Within r2SCAN, trigonal Li2SnN2 [P-3m1, #164] is found to have an EFG Vzz (Li) of 0.017 ×10²¹ V/m², a lithium electric field gradient (EFG) asymmetry parameter of 0.00, an absolute value of eQV_zz/h at the lithium nucleus of 0.016 MHz, a highest NQR transition frequency for Li of 0.008 MHz, an EFG Vzz (Sn) of 1.34 ×10²¹ V/m² and a tin electric field gradient (EFG) asymmetry parameter of 0.00.
triclinic BaSbSe2F [P-1, #2] was studied in GW (G₀W₀@r2SCAN), where its theoretical direct band gap equals 2.58 eV, its quasiparticle weight at the valence band maximum equals 0.76, its quasiparticle residue at the bottom of the conduction band equals 0.79, its theoretical Eg (with SOC) equals 2.27 eV and its theoretical minimum direct band gap with spin-orbit coupling equals 2.48 eV.